At the HSE06 level, a sheet of Sb2SeTe2 (space group R3m) (2 layers) (remark: doubtful) shows an ionization potential of 5.46 eV.

According to PBEsol, the (100) surface plane of Sc₂Ni₂Sn (space group P4/mbm) (slab thickness = 7.0 Å) has a theoretical band gap of 0.00 eV.